Calculated properties

HSE gives Mg on Hf's site next to N on O's site in monoclinic HfO2 in P21/c (charge 0, spin 1/2, on the O site with 3 Hf at a mean 2.08 Å, about C1 symmetry, nucleus: O with 3 Hf at 2.03 to 2.12 Å, 2.63 Å from the atom with the most spin) a ¹⁷O A_iso of -14.1 MHz, an anisotropic part b of the ¹⁷O hyperfine interaction (A∥ = a_iso + 2b) of -6.27 MHz, a ¹⁷O quadrupole coupling constant of -0.70 MHz, an electric field gradient asymmetry parameter of 0.76, an integrated spin magnetization in the atom's Voronoi volume of 0.036 electrons and an atomic s spin population ρ_s (PAW sphere) of 0.002 electrons. transition-state theory on HSE06//r²SCAN+rVV10 with r²SCAN+rVV10's prefactor gives In/anatase TiO₂(101) (single adatom, bare surface) (remark: the same calculation in r2SCAN+rVV10 missed its lab check on barriers; the program warned about an electronic state) a site-to-site jump frequency per path along the easiest direction at 25 °C of 490000 s⁻¹, a site-to-site jump frequency per path along the easiest direction at 100 °C of 1e+07 s⁻¹, a site-to-site jump frequency per path along the easiest direction at 250 °C of 3.3e+08 s⁻¹ and a site-to-site jump frequency per path along the easiest direction at 400 °C of 2.2e+09 s⁻¹. BEEF-vdW on rescaled rev-vdW-DF2 geometries predicts that atomic fluorine adsorbed on the silicon-terminated (021) surface of ZrSi₂ (axes c < a < b, 1.6×10¹⁴ F atoms/cm², most stable site) (remark: the same calculation in rev-vdW-DF2 missed its lab check on pure metals) has a binding energy of F with respect to gaseous HF less half a H₂ molecule, negative if exothermic of -1.39 eV. r²SCAN+rVV10 on r²SCAN geometries predicts that cleavage through a sheet of Si on N sites in the (100) plane of TiN in Fm-3m (2.79 Si per nm² or 1 per 4 primitive cells of the plane, neutral cell, cut between atomic planes 2.12 Å apart, with Ti and N outermost on both sides) (remark: not checked against measurements) has a change in relaxed cleavage energy per silicon atom (energy of segregation from the crystal to the cleaved surface, negative means embrittlement) of -4.38 eV, a relative change in relaxed work of separation with respect to the pure crystal of -54.8 % and a relaxed work of separation W_sep (both surfaces combined) of 1.616 J/m². optB88-vdW on rev-vdW-DF2 geometries gives an ordered monolayer of the amine C4H11N (R-NH2 → RNH2*, R = butyl) on uncovered (101̄0) surface of hexagonal wurtzite-type ZnO (molecules packed at 3.98 per nm², 2 to a cell) (remark: this kind of calculation missed its lab check; such changes were mostly too negative) a coating-induced work function change Δφ from the vacuum level shift under flat-band conditions of -2.47 eV. HSE predicts that Sc on Dy's site in Dy2O3 in Ia-3 (on the 8a site with 6 O neighbours at a mean 2.28 Å) (remark: this charge state isn't settled) has a nearest-neighbour Sc–O distance, charge state +2 of 2.02 Å and a displacement of Sc from the lattice site in charge state +2 of 0.18 Å. HISS predicts that O-site N with added F close to the a-Al₂O₃/a-InGaZnO₄ interface (within non-crystalline InGaZnO₄, 0.2 Å from interface no. 1) (remark: one site in one model; the glass itself may hold the carrier; includes a wider rearrangement of the stack; its depth differs with its charge; the same calculation in HSE06 missed its lab check) has a thermodynamic charge-state transition energy (+4/-1) measured from the valence band top of amorphous InGaZnO₄ of 2.92 eV and a thermodynamic charge-state transition energy (+4/-2) measured from the valence band top of amorphous InGaZnO₄ of 2.94 eV. PBEsol on HSE06 geometries gives the (N_As + Sn_Ga) complex in zinc blende gallium arsenide (charge 0, spin 1/2, about C3v symmetry, nucleus: Ga with 1 N at 2.03 Å and 3 As at 2.47 to 2.52 Å, 2.03 Å from the atom with the most spin, mean of 3 alike) (remark: a mean over unlike nuclei or directions; the isotropic part lacks core polarization) a ⁶⁹Ga isotropic hyperfine coupling of 50.7 MHz and a ⁶⁹Ga anisotropic hyperfine parameter b (A∥ = a + 2b) of 3.30 MHz. ωB97M-V/SMD//B3LYP-D4 gives Ge–Ge bond scission in the Ge model cluster GeH₂(GeH₃)–GeH₃ by F⁻(aq) (adduct-free direct pathway, 1 M etchant, 6 added explicit waters) (remark: this method missed its lab check; the change with temperature is unreliable; ωB97M-V's barriers for Ge and SiGe are far above those from measured etch rates) a largest free energy barrier at 80 °C measured from the reactants or any preceding minimum of 154.8 kJ/mol and a log10 of the pseudo-first-order Eyring rate constant per bond in s⁻¹ at 80 °C and 1 mol/L etchant of -10.0. PBEsol ΔSCF on r²SCAN+rVV10 geometries predicts that a Si atom (bonded to H and 3 C) of intact adsorbed SiHMe3 on Ge(100)-p(2×2) (clean, buckled dimers) (surface coverage 0.78 nm⁻²) (remark: its lab check passed, but had no case like this) has a binding energy E_b of the silicon 2p3/2 level with respect to the vacuum level of the surface without adsorbates (calibrated to one measured line) of 105.48 eV. HSE predicts that the (Ga_Si + Crᵢ) complex in diamond cubic silicon (charge 0, spin 5/2, about C3v symmetry, nucleus: Si with 4 Si at 2.32 to 2.35 Å, 4.82 Å from the atom with the most spin, mean of 3 alike) (remark: the isotropic part lacks core polarization) has a smallest-magnitude principal value of the ²⁹Si hyperfine tensor of -5.00 MHz, a ²⁹Si principal hyperfine coupling constant (intermediate in magnitude) of -5.00 MHz and a ²⁹Si A-tensor eigenvalue of greatest magnitude of -5.96 MHz. PBEsol on r²SCAN geometries gives an extra Ta atom in amorphous NbN (relaxed from the largest voids, mean over sites) (remark: the same calculation in r2SCAN missed its lab check; a learned potential made the glass; other atoms move most in some hops; the glass settled further at some sites; some hops don't start from their lowest state; single hops understate the barrier to diffusion) a lowest single-hop migration barrier of 2.11 eV and an insertion energy at the transition state of the easiest hop, with respect to bulk Ta of 1.81 eV. HSE06+D3(BJ) predicts that a V_O–H pair near the amorphous SiO₂/1L MoS₂ heterointerface (within non-crystalline SiO₂, 1.8 Å from interface no. 1) (remark: one site in one model) has a total spin moment in charge state -1 of 0.00 μ_B, a shortest bond length of the H atom, to Si, charge state -1 of 1.463 Å, a q_IAO(H), charge state -1 of -0.17 e and a Hirshfeld spin population of the most spin-polarized atom, Si, charge state -1 of -0.19 μ_B. r²SCAN on HSE06 geometries predicts that a Ca_Sn center in cassiterite (tin dioxide) (charge 0, spin 1, about C2v symmetry, nucleus: Sn with 6 O at 2.00 to 2.09 Å, 3.67 Å from the atom with the most spin, mean of 4 alike) (remark: the isotropic part lacks core polarization) has a ¹¹⁹Sn isotropic hyperfine parameter of 17.0 MHz and an A_dip(¹¹⁹Sn) (A∥ = A_iso + 2A_dip) of -0.53 MHz. a mean-field microkinetic model on optB88-vdW//rev-vdW-DF2 (worse than guessing on published processes) gives thermal ALD of Rh on Rh(111) using RhH(PF₃)₄ and CH₃OH (doses: 10 Pa for 2 s then 100 Pa for 10 s, with 5 s purges) (remark: this model missed its lab check; unlimited, CVD-like growth from an endless supply of gas, with solid Rh2P favoured; the precursor alone deposits more if its residues can form a compound; not yet steady) a net growth per cycle (GPC) of Rh at 300 °C of 0.16 atoms/nm². RPBE//rev-vdW-DF2 gives MoO₂Cl₂ adsorbed on Si-terminated Mo₃Si(110) precovered with 14.8 H per nm² (cell cross-section 1.35 nm^2) (remark: the same calculation in rev-vdW-DF2 missed its lab check on clean surfaces; the layer rearranges into a higher form than its reference, and a lower one may exist; an adsorbed state may be short-lived; it may split as it lands) a change in adsorption energy relative to the clean surface (positive = weaker binding) of 0.50 eV. r²SCAN+rVV10 predicts that the ligand transfer F* + BCl3 → Cl* + BFCl2, which hands Cl to a top Al atom (originally bonded to 2 O and 2 F) on F-terminated α-Al₂O₃(0001) (10.2 F/nm²) (1.37 nm^2 surface supercell) (remark: the starting site has a lower form) has a ZPVE correction to the activation barrier from the adsorbed state of -0.01 eV, a ΔZPE of the transition state relative to the separated reactants of 0.01 eV, a zero-point energy change upon adsorption prior to reaction of 0.02 eV and a reaction ZPE change, ΔZPE_rxn (separated products minus separated reactants) of 0.01 eV. rev-vdW-DF2 gives Ni(cyclo[CCHCHCHCH])(CH2CHCH2) adsorbed on Ni/Si-terminated NiSi(010) (axes b < a < c) (remark: an adsorbate's ring lies on the surface, and has nearly left its metal) a minimum bond length from adsorbed-species nickel to surface silicon of 2.26 Å, a minimum Ni(ads)-Ni(surf) bond distance of 2.56 Å, a minimum bond length from adsorbed-species carbon to surface silicon of 1.93 Å, a minimum bond length from adsorbed-species carbon to surface nickel of 2.18 Å, a maximum Ni–C bond distance in the adsorbate of 2.05 Å and a length of the longest C-C bond within the adsorbed species of 1.50 Å. HSE gives the (Si_Hf + Oᵢ) complex in HZO in #7 (polar orthorhombic phase, Hf and Zr in alternate (001) planes, charge -1, spin 1/2, about C1 symmetry, nucleus: Zr with 8 O at 2.10 to 2.39 Å, 2.14 Å from the atom with the most spin) (remark: this charge is never the stable one; the isotropic part lacks core polarization) a Zr-91 spin-dipolar hyperfine constant A_dip (A∥ = A_iso + 2A_dip) of -0.44 MHz. RPBE//rev-vdW-DF2 gives 1,3-cyclohexadiene adsorbed on Ir(100) (chd: 1,3-cyclohexadiene) (remark: the same calculation in rev-vdW-DF2 missed its lab check) a binding energy to the surface (negative if bound) of -1.36 eV and a ΔE_form (ref. CH₄(g) and H₂(g)) of 5.90 eV. r²SCAN ΔSCF gives the (Mg_B + O_N) complex in zinc blende boron nitride (charge 0, atom: N with 3 B at 1.50 to 1.51 Å and 1 Mg at 1.82 Å, 1.8 Å from the defect) (remark: such values missed their lab check) a N 1s binding energy shift with respect to the pristine bulk of -1.39 eV, an initial-state contribution to the N 1s core-level shift relative to the perfect crystal of -1.64 eV and a final-state relaxation contribution to the N 1s BE shift from the perfect-lattice value of 0.25 eV. GGA-PBEsol gives Re_1 on Al(111) (adsorption only, no surface reaction) (remark: the same calculation in r2SCAN+rVV10 missed its lab check) a binding energy relative to the free atom (positive = bound) of 5.09 eV. r²SCAN with half a core hole predicts that an O atom (neighbours Ga at 1.90 Å (which has 4 O), Ga at 1.90 Å (4 O), Ga at 2.01 Å (5 O), Zn at 2.22 Å (5 O); 2.72 Å from the defect) at an O vacancy (charge +2; the missing O was bonded to 2 Ga and 1 Zn; nearest metals Zn at 2.4 Å, Ga at 2.5 Å, Ga at 2.8 Å, Ga at 2.9 Å and Zn at 3.3 Å) in amorphous GaZnO_x (Ga/Zn = 2/1) (remark: such values missed their lab check; a learned potential made the glass) has an O K-edge XANES onset shift (same atom, with defect minus without) of -0.17 eV and a ΔE_centroid (O K-edge XAS, relative to the same atom without the defect) of 0.06 eV. rev-vdW-DF2 gives the decomposition of surface-bound SiH₃Cl to surface-bound SiH₂Cl and H on Si-terminated MnP-type RhSi(011) (b < a < c) bearing a F precoverage of 15.2 per nm² (cell cross-section 1.58 nm^2) (remark: this method missed its lab check on clean surfaces' barriers; the layer has a lower arrangement that the search missed; the surface itself rearranges; counts from the reactant's rearranged layer; the top may be too high, as its layer is in a higher form than the reactant's; may include a further rebuilding of the surface; the layer is metastable; a lower path, on which other bonds change too, may exist; only an estimate, as no saddle converged; a reactant or product has no intact minimum) a saddle-point energy with respect to the gaseous reactant of 1.62 eV. transition-state theory on HSE06-D3(BJ)//r²SCAN+rVV10 gives the reaction H2O(g) → OH* + H* (dissociative adsorption) at two neighbouring top atoms (bare C and bare C) on otherwise H-passivated 4H-SiC(0001̄) (periodic surface cell, 0.98 nm²) (remark: r2SCAN+rVV10 missed its lab check on barriers; a lower path may exist; a spin crossing wasn't calculated) a base-10 logarithm of the per-site rate (s⁻¹, per free site) of barrier crossing from the gas at 1 Torr and 1100 °C of 1.7, a base-10 logarithm of the per-site rate (s⁻¹, per free site) of barrier crossing from the gas at 1 Torr and 1350 °C of 2.1 and a base-10 logarithm of the per-site rate (s⁻¹, per free site) of barrier crossing from the gas at 1 Torr and 1600 °C of 2.4. r²SCAN+rVV10 gives the reaction Si-O + NH3 → Si-NH2 + H-O of one molecule with one Si-O bond in amorphous Zn2SiO4 (at one 1.61 Å bond picked as typical, with the attacked Si bonded to 4 O, and the leaving O to 1 Si and 2 Zn at angles of 108° and 143° to the bond, with the molecule beside it, before it reacts) (remark: a learned potential made the glass; other bonds change too) a net atomic charge on the attacked Si (Bader) of 3.21 e, a Bader charge on the leaving O atom of -1.47 e, a Bader charge of the nitrogen from the molecule of -1.29 e and a net Bader charge on the transferring H of 0.45 e. RPBE//rev-vdW-DF2 gives Rh(C2H4) adsorbed on Al/Rh-terminated RhAl(110) precovered with 11.9 Al per nm² (1.01 nm² cell) (remark: the same calculation in rev-vdW-DF2 missed its lab check on clean surfaces) a reaction energy of formation from solid rhodium, gaseous CH₄ and gaseous H₂ of 0.45 eV and a change in adsorption energy relative to the clean surface (positive = weaker binding) of -1.87 eV. PBEsol on HSE06 geometries predicts that an N vacancy with added 2 H (charge +1; 0.3 Å into the amorphous SiO2 from the interface; nearest its centre are H at 1.5 Å, O at 1.5 Å and H at 2.1 Å) in a stack of GaN(11̄00) with an overlayer of SiO₂ (remark: atoms' shifts narrowly missed their lab check; one small model of the interface; atoms move off their sites; a lower structure may be missing) has an initial-state Ga 2p core-level shift (CLS) in binding energy due to the defect for a single atom at 2.8 Å from its centre (higher in value of 2 inequivalent sites there) of 0.56 eV, a defect-induced initial-state O 1s core-level shift for one atom 3.0 Å from the defect center of 0.63 eV, an initial-state ΔBE(N 1s) due to the defect (single atom, lower ΔBE of 2 site types 3.1 Å from defect center) of 0.45 eV, an initial-state N 1s core-level shift (CLS) in binding energy due to the defect for a single atom at 3.1 Å from its centre (higher in value of 2 inequivalent sites there) of 1.20 eV, a defect-induced initial-state Si 2p core-level shift for one atom 3.2 Å from the defect center of 0.62 eV and a defect-induced initial-state N 1s core-level shift for one atom 3.4 Å from the defect center of 0.27 eV. HISS predicts that missing O atom with Cl added, near the boundary of amorphous Al₂O₃ on amorphous SiO₂ (within non-crystalline Al₂O₃, 0.6 Å from interface no. 1) (remark: one site in one model; includes a wider rearrangement of the stack; its depth differs with its charge; the same calculation in HSE06 missed its lab check) has a thermodynamic charge-state transition energy (+1/-1) measured from the valence band top of amorphous Al₂O₃ of 4.74 eV. RPBE//rev-vdW-DF2 predicts that the reaction Mo((CH3)3CN)2(N(CH3)2)2* → Mo((CH3)3CN)2(CH3NCH2)(N(CH3)2)* + H* on Si-terminated tetragonal MoSi2(112) precovered with 19.4 Mo per nm² (cell cross-section 1.65 nm^2) (remark: an adsorbed state may be short-lived; only an estimate, as no saddle converged) has an activation energy (E_a) relative to the adsorbed reactant state of 0.39 eV. RPBE gives a single Au adatom on uncoated NiAl(110) (remark: the same calculation in r2SCAN+rVV10 missed its lab check on metal adatoms) an atomic adsorption energy with respect to the isolated atom (negative means binding) of -2.603 eV. r²SCAN on r²SCAN+rVV10 geometries predicts that the reaction W-O + NH3 → W-NH2 + H-O of one molecule with one W-O bond in a-WO₃ (attack on W bonded to 6 O, cleaving one 1.83 Å bond to O that bridges 2 W at 112°, site chosen for low product energy) (remark: barely checked against measurements; a learned potential made the glass; other bonds change too; its cells are open ones, with large voids; probably about 0.2 eV too low, to judge by coupled cluster on molecules; the search is unsure in glasses with a metal; the attacked bond doesn't fully break) has a relative TS energy ΔE_TS (w.r.t. the gas-phase reactant and guest-free glass) of 0.19 eV and an activation energy E_a from the lowest-energy pre-reaction state at the bond of 1.40 eV.